Formula, Space group, Functional, Result
Cd2Zn3S4Se, "Imm2, No. 44", rMS-RPBEl, mean electron effective mass 0.16 m_e
Al3PO7, "R3m, No. 160", r2SCAN+rVV10, hole mass (harmonic mean over directions) 2.723 m_e